{"formula": "the reaction TiF3* → TiF2* + F* on Si-terminated C54-TiSi2(111) precovered with 8.8 Si per nm²", "case": "1.36 nm² cell", "xc": "harmonic transition-state theory on optB88-vdW//rev-vdW-DF2", "remark": "the same calculation in rev-vdW-DF2 missed its lab check on clean surfaces' barriers", "log10 of the forward rate constant in s⁻¹ (200 °C)": 5.6, "log10 of the forward rate constant in s⁻¹ (300 °C)": 6.7, "log10 of the forward rate constant in s⁻¹ (400 °C)": 7.5, "log10 of the backward rate constant in s⁻¹ (300 °C, per site at unit coverages)": 6.9}
{"formula": "the transition state for diffusion of H into the Ru(0001) surface", "case": "the most weakly bound atom of an adsorbed layer of 15.7 H atoms/nm² (9 per cell), with the others left on the surface, between its most stable site up to 2.15 Å deep and that 2.15 to 4.3 Å deep", "xc": "rev-vdW-DF2", "largest displacement of a host atom (in the cell, from all its H atoms together) [Å]": 0.11, "strain energy of the host lattice (in the cell, from all its H atoms together) [eV]": 0.48}
{"formula": "α-quartz SiO2(0001) with 9.7 F per nm²", "case": "etch step (*O)SiF3 + HF(g) → *OH + SiF4(g) (HF breaking the last Si-O back bond; once the site has reacted with 1 HF), 1.44 nm² cell", "xc": "transition-state theory on HSE06-D3(BJ)//r2SCAN+rVV10", "remark": "r2SCAN+rVV10 missed its lab check on barriers", "log10 of the rate of crossing the barrier in s⁻¹ (from the gas at 1 Torr, per free site, 25 °C)": -14.1, "log10 of the rate of crossing the barrier in s⁻¹ (from the gas at 1 Torr, per free site, 250 °C)": -7.2, "log10 of the rate of crossing the barrier in s⁻¹ (from the gas at 1 Torr, per free site, 600 °C)": -3.5, "log10 of the rate constant of crossing the barrier in s⁻¹ (from the adsorbed state, 25 °C)": -8.2, "log10 of the rate constant of crossing the barrier in s⁻¹ (from the adsorbed state, 250 °C)": -0.1}
{"formula": "bare (110) face of molybdenum", "case": "reaction Ru(tmm)(CO)3 → Ru(tmm)(CO)2* + CO* (Ru(tmm)(CO)3 = tricarbonyl(trimethylenemethane)ruthenium) at a full inhibitor layer of (dimethylamino)trimethylsilane (bound by SiMe3(NMe2) → SiC5H14N* + ½ H2; 2.0 per nm²), less one molecule per cell,, 1.54 nm² surface unit cell, gas-phase pressure of 10 Pa", "xc": "transition-state theory on optB88-vdW//r2SCAN+rVV10", "remark": "not checked against measurements; from a constrained structure, not a true saddle; the product can fall back, so it assumes a further step that takes 1 s; with estimated vibrations", "log10 of the net rate per site in s⁻¹, ignoring competing reactions (150 °C)": -5.1, "log10 of the net rate per site in s⁻¹, ignoring competing reactions (250 °C)": -4.1, "log10 of the net rate per site in s⁻¹, ignoring competing reactions (350 °C)": -3.3}
{"formula": "capacitor at V = 0 (film: wurtzite GaN (0001), both electrodes: CoSi2 (111) with Si termination)", "case": "monodomain film of 8 cation layers, CoSi2 in the fluorite structure strained to match it, abrupt interfaces", "xc": "LDA on r2SCAN+rVV10 geometries", "remark": "the same calculation in HSE06 missed its lab check; an electrode reconstructed; a band edge is near the Fermi level in r2SCAN+rVV10, so carriers may spill into the film; in GaN, electron barriers came out too high and hole barriers too low", "electron barrier (interface that the polarization points away from) [eV]": 0.07, "electron barrier (interface that the polarization points toward) [eV]": 0.89, "hole barrier (interface that the polarization points away from) [eV]": 1.88, "hole barrier (interface that the polarization points toward) [eV]": 1.06}
{"formula": "isolated neutral Ti–Tl diatomic system", "case": "lowest state found, impact parameter b = 0, vs. Ecm", "xc": "scalar-relativistic PBE0", "remark": "not checked against measurements", "distance of closest approach (at 300 eV) [Å]": 0.885, "distance of closest approach (at 1000 eV) [Å]": 0.649, "distance of closest approach (at 3000 eV) [Å]": 0.4615}
{"formula": "α-Al2O3", "sg": "R-3c", "case": "F on O's site next to a vacancy of Al, charge -1, spin 1/2, about C1 symmetry, nucleus: O with 3 Al at 1.87 to 1.94 Å, with the most spin", "xc": "HSE06", "net p spin on the atom (in its PAW sphere) [electrons]": 0.651}
{"formula": "w-AlN:In with In at 8.33% of cation sites", "case": "(0001) layer under equibiaxial strain of -1%, one Al44In4N48 special quasi-random cell, domain-wall-free polarity inversion through the h-BN-like layered structure", "xc": "LDA", "remark": "the same calculation in r2SCAN+rVV10 missed its lab check; real films switch at far lower fields", "intrinsic coercive field from the path's steepest slope (forward) [MV/cm]": 42.3, "intrinsic coercive field from the path's steepest slope (backward) [MV/cm]": 42.4}
{"formula": "SiH4 adsorbate on the (110) face of fluorinated rutile TiO2, 5.2 terminal F/nm² and 5.2 bridging F/nm²", "case": "coverage 0.87 per nm², reacted: split into SiH2F2 (with F2 from the surface, unbound) and H2 (unbound), 2 Si-H bonds opened and 1 H-H bond formed", "xc": "r2SCAN+rVV10", "remark": "not checked against measurements; electrons probably enter the slab's conduction band, so it's sensitive to the cell and method; depends on the slab's thickness; the surface is metastable, as it has a lower form; other products may be lower", "reactive adsorption energy from the gas (negative if exothermic) [eV]": -2.32}
{"formula": "dangling bond on a Si atom back-bonded to three Si, near the interface between SiO2 and Si-strained Si0.75Ge0.25(001)", "case": "0.8 Å into the Si0.75Ge0.25 from interface 2, total charge 0, reaction: Si• + NH3 → Si-NH2 + H", "xc": "r2SCAN", "remark": "one path at one site in one model; the bonds that change differ from those named; the released atom ends up bonded, not free; the products have a lower arrangement; not checked against measurements", "reverse barrier [eV]": 0.76}
{"formula": "the gas-phase protolysis SiBr4 + HI → SiBr3I + HBr", "xc": "transition-state theory with Eckart tunneling on ωB97M-V//ωB97X-D3(BJ)", "remark": "this method missed its lab check on rates", "log10 of the reaction probability per collision (100 °C, high-pressure limit)": -29.0, "log10 of the reaction probability per collision (200 °C, high-pressure limit)": -23.5, "log10 of the reaction probability per collision (300 °C, high-pressure limit)": -20.0, "log10 of the reaction probability per collision (400 °C, high-pressure limit)": -17.4}
{"formula": "gas-phase reaction [In(iBu)3]2 → 2 In(iBu)3", "xc": "PBE0-D3(BJ)", "remark": "the dimer is a loose pair", "dissociation enthalpy at 298 K [kJ/mol]": 47.6, "reaction entropy at 298 K and 1 bar [J/(mol K)]": 226}